formula & symmetry & system & method & remark & result \\
\hline
HfO2 & Pca21 & Sc on Hf's site next to Sc on Hf's site, in its lowest form at each charge & DD-r²SCAN & the pair may not be bound; not checked against measurements & relaxation volume in charge state -2 with the Fermi level at the valence band maximum 2.5 Å^3; relaxation volume of the defect with charge -2, electron chemical potential at the CBM -1.2 Å^3; sensitivity of the defect formation energy to biaxial tensile strain in the (001) plane, charge state -2, electron chemical potential at the VBM -25 meV/%; formation energy strain slope, uniaxial tension ∥ [100], q = -2, EF − E_VBM = 0 37 meV/% \\
reaction Mo(C6H6)2(g) + 13 NH3(g) → MoN(s) + 12 HCN(g) + 39/2 H2(g) & - & - & r²SCAN+rVV10//rev-vdW-DF2 & this method missed its lab check, putting depositions too far uphill & electronic contribution to the reaction energy 26.85 eV; reaction free energy at 200 °C with each gas at 1 bar 11.10 eV; reaction free energy at 300 °C with each gas at 1 bar 8.74 eV; reaction free energy at 400 °C with each gas at 1 bar 6.34 eV \\
clean Ir(111) surface & - & Cl atom (bonded to 3 Ir of the surface; one of 2 alike) of the adsorbed product of the step WCl4* → WCl3* + Cl* (earlier: WCl5 dissociates at its bond to Cl), coverage 0.98 per nm² & PBEsol ΔSCF on r²SCAN+rVV10 geometries & not checked against measurements; the product may have lower forms & BE(Cl 2p3/2) + Φ(adsorbate-free surface) − BE(Cl 2p3/2, Cl bonded to H in HCl gas) -3.00 eV \\
reaction H2* → 2 H* on Ru(10-15) precovered with 1.2 cymene per nm² & - & 1.69 nm² cell, cymene: p-cymene & rev-vdW-DF2 & not checked against measurements; an adsorbed state may be short-lived; it may split as it lands & energy change of the surface reaction, each species adsorbed on its own -1.09 eV \\
a-SiO₂ slab with a surface OH concentration of 4.1 per nm² & - & reaction O-H* + O-Al(NMe2)2* → (O)2Al(NMe2)* + HNMe2 (later ligand exchange; following O-H* + Al(NMe2)3 → O-Al(NMe2)2* + HNMe2; the grafted Al is bonded to one O and one OH of the surface), 1.45 nm² cell & transition-state theory on HSE06-D3(BJ)//r²SCAN+rVV10 & r2SCAN+rVV10 missed its lab check on barriers; may be largely strain; one patch of a glass that a learned potential made; the products lie above the transition state & log10 of the rate constant of crossing the barrier in s⁻¹ from the start of the path at 100 °C 10.7; log10 of the rate constant of crossing the barrier in s⁻¹ from the start of the path at 200 °C 11.2; log10 of the rate constant of crossing the barrier in s⁻¹ from the start of the path at 300 °C 11.5; log10 of the rate constant of crossing the barrier in s⁻¹ from the start of the path at 400 °C 11.8 \\
heavily antimony-doped InAs (F-43m, 1.1×10²¹ dopant atoms/cm³ on 6.25% of the arsenic sites) & - & periodic array of neutral dopants, at the undoped r2SCAN+rVV10 lattice & DFT-r2SCAN & not checked against measurements & ⟨Δa/a⟩ expected on full cell relaxation 0.450 %; fractional lattice constant change divided by dopant number density 4.05 Å^3; theoretical Eg(strained) − Eg(unstrained) for the dopant-induced lattice strain alone -0.074 eV \\
bare Ta(110) & - & Ta atom (in Cl4Ta; bonded to 4 Cl, and to Ta of the surface) of the adsorbed product of the step TaCl5 → TaCl4* + Cl*, coverage 0.81 per nm² & r²SCAN+rVV10 & the product may have lower forms & Ta-Cl bond length (min) 2.44 Å; longest Ta-Cl bond distance 2.52 Å; Ta–Ta(surface) bond distance 2.45 Å; height above the topmost non-hydrogen atom of the adsorbate-free surface 2.1 Å \\
gaseous GaCl(NEtMe) & - & name: chloro(ethylmethylamido)gallium & G0W0@ωB97X-D3(BJ)//ωB97X-D3(BJ) & not checked against measurements & ionisation energy of occupied level 19, counted from the highest, degenerate levels grouped 24.4 eV; ionisation energy of occupied level 20, counted from the highest, degenerate levels grouped 26.4 eV; ionisation energy of occupied level 21, counted from the highest, degenerate levels grouped 26.5 eV; ionisation energy of occupied level 22, counted from the highest, degenerate levels grouped 27.8 eV \\
monoclinic ZrO₂ & P2₁/c & (Sc_Zr + Ge_Zr) complex, charge -1, atom: O with 1 Ge at 1.91 Å, 2 Zr at 2.22 to 2.26 Å and 1 Sc at 2.67 Å, 1.9 Å from the defect & DFT-r2SCAN & - & ground-state q_Bader(O) -1.31 e; change in O Bader charge relative to the perfect crystal 0.05 e \\
non-crystalline Ga₂O₃ & - & Ga atom (bonded to 5 O; to 4 O without the defect; 2.49 Å from the defect) at interstitial H (charge +1; as a hydroxyl; nearest metals Ga at 2.3 Å, Ga at 2.3 Å, Ga at 2.5 Å, Ga at 2.5 Å and Ga at 3.1 Å) & DFT-r2SCAN & not checked against measurements; a learned potential made the glass; without the cell's charged background, about 0.2 eV higher per unit of positive charge; with the core hole its sign may differ & ΔEB(Ga 1s, initial state) with respect to the pristine-film Ga average 0.19 eV; initial-state Ga 1s core-level binding energy shift relative to the same atom in the defect-free structure 0.04 eV \\
interstitial H near the interface of Al2O3 on cation-terminated In0.5Ga0.5As(001) & - & 4.4 Å into the amorphous Al2O3 from interface 1, the upper cation-terminated (001) face of In0.5Ga0.5As against Al2O3, bonded to 1 O at charge +1, bonded to 1 Al at charge -1, Fermi level at the VBM of In0.5Ga0.5As, against H2 molecules & DFT-HSE06 & one site in one model; not checked against measurements & formation energy, charge state 0 2.32 eV; formation energy, charge state -1 1.62 eV \\
Si vacancy with added 2 H near the interface of pseudomorphic Si0.5Ge0.5 on Si(001) & - & 3.4 Å into the Si from interface 1 & DFT-r2SCAN & one site in one model; the defect moves or rebonds away from this site; not checked against measurements & total energy gain from adding 2 free H atoms, charge state -1 throughout 6.00 eV \\
F-terminated m-HfO₂(1̄11) (18.3 F nm⁻²) & - & top Hf atom (originally bonded to 6 F; already out on the surface, 6.3 Å from its lattice site) carrying 3 dmae (the surface has 3 F fewer; dmae = 2-dimethylaminoethoxide), in a rebuilt form of the surface, 1.31 nm² cell & r²SCAN+rVV10 & crowded by its periodic images; the surface has many rebuilt forms, and lower ones may exist; the surface is metastable, as it has a lower form & Bader charge q of the hafnium atom 2.70 e; Q_Bader(ligands, total) -1.64 e; displacement of the Hf atom away from the surface 0.02 Å; shortest Hf–surface bond length 2.11 Å; no. of Hf-surface bonds left 2 \\
SiH₂I₂(ads) → SiH₂I(ads) + I(ads) over I-precovered (5.1 per nm²) Ru/Si-terminated RuSi(110) of the CsCl type & - & 0.97 nm² cell & optB88-vdW//rev-vdW-DF2 & the same calculation in rev-vdW-DF2 missed its lab check on clean surfaces' barriers; the barrier may be too low, as DFT didn't follow the whole path & reaction barrier measured from the adsorbed reactant 0.80 eV; activation barrier for the back reaction starting from separately adsorbed products 1.08 eV; transition-state energy relative to the gas-phase reactant 0.20 eV \\
Mn substituting for Mo at the (103)[010] symmetric tilt grain boundary in C11b MoSi2 & - & substituting on the most open Mo site, one solute atom per 0.99 nm² & DFT-r2SCAN & not checked against measurements & energy of the segregated solute minus that of the solute on a substitutional site in bulk MoSi₂ -0.26 eV \\
pre-reactive complex in the gas-phase reaction of Ga(CH₃)₃ with (CH₃)₃CNH₂ forming Ga((CH₃)₃CNH)(CH₃)₂ and CH₄ & - & singlet & ωB97X-D3(BJ) & - & entropy change from the isolated reactants at 298 K and 1 bar -174.8 J/(mol K); Hirshfeld fragment charge (first reactant) -0.29 e \\
amorphous InGaO_x (In/Ga = 3/1) & - & In atom (neighbours O at 2.12, 2.19, 2.21, 2.22 and 2.41 Å; H at 1.85 Å; nearest metal In at 3.03 Å; 1.85 Å from the defect) at an O vacancy holding one H (charge -1; as H on metal; the missing O was bonded to 3 In and 1 Ga; nearest metals In at 2.1 Å, In at 2.2 Å, Ga at 2.5 Å, In at 2.7 Å and In at 3.6 Å) & r²SCAN ΔSCF & not checked against measurements; a learned potential made the glass; it may ionize in a larger cell; metals trap two of the electrons, and in HSE06 such forms are almost never as stable as charge +1; without the cell's charged background, about 0.2 eV higher per unit of positive charge & EB(In 3d) − ⟨EB(In 3d, defect-free film)⟩ 0.27 eV \\
stack of MoSe2, WSe2 and WSe2 (bottom to top) in AbA BcB CaC stacking & - & sites lettered from the bottom, anions in capitals, strained to a common lattice & optB86b-vdW & not checked against measurements; sensitive to the choice of valence shells & binding energy per pair of adjacent layers 24.74 meV/Å^2 \\
alpha-GaN & - & (Sc_Ga + F_N) complex, net spin 1 μB at charge +1 and 0 μB at charge 0 & HSE06 + one-dimensional multiphonon theory & one charge is never the lowest (negative U); it has rearranged away from the named sites; near or past the s-wave limit, so it only shows fast capture; such values missed their lab check badly, and real capture can be far faster & direct MPE electron capture cross section at 300 K (initial charge +1) 1.4e-12 cm²; direct MPE electron capture cross section at 150 K (initial charge +1) 3.1e-12 cm²; direct MPE electron capture cross section at 450 K (initial charge +1) 8.7e-13 cm²; electron capture coefficient Cn at 300 K by direct multiphonon capture, initial charge state +1 3.7e-05 cm³/s; activation energy of the electron capture cross-section near 300 K, charge state +1 -0.03 eV \\
(110) face of rutile TiO₂ without adsorbates & - & reaction Ti* + 2 B(CH3)3(g) → [2 B in Ti's place, with 2 CH3 adsorbed]* + Ti(CH3)4(g) at a top Ti atom (originally bonded to 5 O), 1.15 nm² cell & r²SCAN+rVV10 & not checked against measurements; a state may be metastable; sensitive to the slab's thickness & calculated reaction energy of the conversion reaction 2.69 eV \\
reaction Rh(EtCp)(chd)* → Rh(cyclo[CH2CHCHCHCHCH])(EtCp)* + H* on Rh(211) precovered with 7.9 O per nm² & - & 1.78 nm² cell, chd: 1,3-cyclohexadiene & harmonic transition-state theory on rev-vdW-DF2 & this method missed its lab check on clean surfaces' barriers; the layer rearranges into a higher form than its reference, and a lower one may exist; may be too fast, as any rise to the separated fragments isn't counted & log₁₀ of the reaction probability per gas-surface collision at 300 °C, without blocking by the layer -3.8 \\
single gallium adatom supported on monolayer SnS₂ in the 1T phase & - & - & r²SCAN+rVV10 & may depend on the cell and k-mesh & distance to the closest S atom at the energetically most favorable site 2.73 Å; elevation above the unadsorbed surface's outermost atom at the energetically lowest site 1.78 Å; Bader charge q in the most favorable site 0.65 e; Hirshfeld spin moment (absolute value) of the adsorbed atom at its global-minimum adsorption site 0.00 μB \\
hydroxylated wurtzite ZnO(0001), with 5.6 bridging OH per nm² & - & C atom (in C5H13InNO; bonded to 3 H and N; one of 2 alike) of the adsorbed product of the step O-InMe(dmp)* + H2O → O-In(OH)(dmp)* + CH4 (earlier: InMe2(dmp) binds at O-H and loses Me as CH4; dmp = 3-dimethylaminopropyl), coverage 0.92 per nm² & r²SCAN on r²SCAN+rVV10 geometries & the slab has an unscreened polarization field; the product may have lower forms & Bader atomic charge q(C) in the electronic ground state 0.36 e; net Bader charge of the core-ionized carbon atom, core-hole charge included -0.78 e; change in adsorbate Bader electron population from the ground state to the core-hole state (overestimates electron transfer) 0.11; highest minus lowest initial-state C 1s core-level shift (CLS) among like atoms 0.09 eV \\
CdF₂(111) slab & - & top Cd atom (originally bonded to 7 F) carrying 1 I (the surface has 1 F fewer), 1.50 nm² cell & r²SCAN+rVV10 & - & Bader charge q of the cadmium atom 1.42 e; displacement of the Cd atom away from the surface 0.03 Å; shortest Cd–surface bond length 2.27 Å; no. of Cd-surface bonds left 6 \\